At the HSE level, the point defect Pd$_{i}$ in ordered In$_{0.25}$Al$_{0.75}$As (P$\bar{4}$3m) (alloy with ordered site occupancies) shows a distance between Pd and its nearest neighbor Al in the +1 charge state of 2.55 Å and a distance between Pd and its nearest neighbor As in the 0 charge state of 2.63 Å.